Simulation summary

Crystal; Case; Theory; Remark; Result
freestanding Hf0.5Zr0.5O2 membrane with (100) faces and 8 cation layers, derived from the tetragonal P42/nmc polymorph; Miller indices referred to a 3.6 × 3.6 × 5.2 Å cell, alternating Hf and Zr planes, 1 O replaced by NH per 37 Å² cell on each surface; HSE06 on r2SCAN+rVV10 geometries; "not checked against measurements; the film left that phase as it relaxed, and what it became depends on the search"; "area-normalized excess energy ΔE/2A (average of both faces, relative to the crystal and free NH3 and H2O at 0 K) 1.660 J/m^2; excess energy over the bulk monoclinic (P21/c) polymorph and free NH3 and H2O molecules at 0 K 604.8 meV per cation"
free-standing HfO2 slab (parent phase: non-polar orthorhombic Pbcn, orientation: (111), cation layers: 5); hkl for a 4.9 × 5.7 × 5.2 Å cell, ε_biax = -3%, bare; one-shot HSE06 on r2SCAN+rVV10 orbitals and geometries; "not checked against measurements; the film left that phase as it relaxed, and what it became depends on the search"; "surface excess energy per unit area, averaged over both sides and referenced to the equally strained crystal 1.173 J/m^2; total energy referenced to the zero-strain bulk monoclinic phase (space group P21/c) 476.5 meV per cation"
freestanding ZrO2 membrane with (100) faces and 8 cation layers, derived from the tetragonal P42/nmc polymorph; hkl for a 3.6 × 3.6 × 5.2 Å cell, ε_biax = -1.5%, bare; r2SCAN+rVV10; "not checked against measurements; the film left that phase as it relaxed, and what it became depends on the search"; "surface excess energy per unit area, averaged over both sides and referenced to the equally strained crystal 1.593 J/m^2; total energy referenced to the zero-strain bulk monoclinic phase (space group P21/c) 527.0 meV per cation; magnitude of the vacuum potential step across the slab 0.00 eV"